Within r2SCAN+rVV10, a slab model of the monoclinic HfO2 (-111) surface (P21/c, free-standing, 2 cation layers) (44 Å² surface cell, 4 × (one O swapped for 2 F) on each of the top and bottom faces) (remark: the same calculation in HSE06 missed its lab check; it may have no barrier to the lower form; only metastable; the k-mesh can miss a band edge) is found to have an IP (bulk VBM, average of both sides) of 10.09 eV.

Within one-shot HSE06 on r2SCAN+rVV10 orbitals and geometries, an unsupported 8-cation-layer ZrO2 (112) slab cleaved from the tetragonal P42/nmc phase (Miller indices based on a 3.6 × 3.6 × 5.2 Å unit cell, each surface carrying 1 extra O in peroxide form per 37 Å² cell) (remark: not checked against measurements; the k-mesh can miss a band edge) is found to have a two-surface average ionization energy (IE) of 7.52 eV, an electron affinity averaged over both surfaces of 2.33 eV and a calculated band gap (counting any surface states) of 5.19 eV.